DFT results

| crystal | symmetry | case | functional | remark | result |
|---|---|---|---|---|---|
| α-quartz SiO2 | P3221 | vacancy of O next to interstitial H, charge 0, spin 1/2, about C1 symmetry, nucleus: H with 1 Si at 1.45 Å, part of the defect, 2.79 Å from the atom with the most spin | DD-PBE0 on HSE06 geometries | this charge is never the stable one | isotropic ¹H HFCC a_iso 0.91 MHz; ¹H dipolar hyperfine coupling T (A∥ = a_iso + 2T) 1.52 MHz; ∫(ρ↑ − ρ↓) dV over the atom's Voronoi cell 0.001 electrons |
| the reaction Cu(P(CH3)3)(Cp)* + H* → Cu(P(CH3)3)* + CpH* on Al-terminated θ-CuAl2(001) | - | - | harmonic transition-state theory on rev-vdW-DF2 | this method missed its lab check on barriers; only an estimate, as no saddle converged | log10 of the forward reaction rate per site in s⁻¹ at unit coverages and 200 °C 9.2; log10 of the forward reaction rate per site in s⁻¹ at unit coverages and 300 °C 9.6; log10 of the forward reaction rate per site in s⁻¹ at unit coverages and 400 °C 9.9; log10 of the backward rate constant in site⁻¹ s⁻¹ at 300 °C and unit coverages 0.6 |
| isolated neutral N–Ru atom pair | - | state: lowest found, energy reference: free atoms | scalar-relativistic r2SCAN | not checked against measurements | interatomic potential energy U(r) at r = 0.15 Å 10108.3 eV; interatomic potential energy U(r) at r = 0.2 Å 5947.6 eV; interatomic potential energy U(r) at r = 0.25 Å 3741.3 eV; interatomic potential energy U(r) at r = 0.3 Å 2444.6 eV; interatomic potential energy U(r) at r = 0.35 Å 1658.2 eV; interatomic potential energy U(r) at r = 0.4 Å 1166.3 eV |
| gas-phase dissociative electron attachment e⁻ + MoCp2(OH)2 → MoCp2(OH) + OH⁻ | - | - | ωB97M-V//ωB97X-D3(BJ) | not checked against measurements | 0 K thermochemical limit for the reaction 1.16 eV |
| near-interface oxygen vacancy at Al₂O₃/4H-SiC(0001) | - | interface 1 between 4H-SiC (Si face, (0001)) and amorphous Al₂O₃, 5.4 Å into the Al₂O₃, 3 Al nearest neighbours | HSE06 hybrid DFT | one site in one model; includes a wider rearrangement of the stack; a lower structure may be missing; this method missed its lab check; includes rebonding | total mass-weighted displacement, +2/0 14.6 amu^½ Å |
| As in place of one Ru atom 2.2 Å below the Ru/Si-terminated CsCl-type RuSi(110) surface | - | - | rev-vdW-DF2 | metastable, as a structure with a displaced host atom lies lower | height h of As above the top atoms of the bare surface -1.80 Å; off-centre displacement of the arsenic atom 0.43 Å; distance between As and the closest Ru atom 2.53 Å; distance between As and the closest Si atom 2.62 Å; q_Bader(As) -0.11 e; largest host-lattice atomic displacement u_max 0.54 Å |
| monoclinic HfO2 | P21/c | C on O's site, on the O site with 3 Hf neighbours at a mean 2.08 Å, net spin 0 μB at charge +2 and 1 μB at charge +1, in a metastable form at charge +2 | r2SCAN meta-GGA | one charge is never the lowest (negative U); the spin is unsure; a lower electronic state was found; such barriers missed their lab check, and real ones can be far lower | height of the crossing point above the initial-state minimum in the configuration coordinate diagram, electron capture at q = +2 0.58 eV; Marcus electron-capture barrier, q = +2 0.48 eV |
| homogeneous gas reaction SiH₂Cl₂ + CF₃ → SiHCl₂ + CHF₃ (abstraction route) | - | - | ωB97X-D3(BJ) | - | 298 K reaction entropy at 1 bar 4.8 J/(mol K); zero-point vibrational energy contribution to the heat of reaction 9.7 kJ/mol |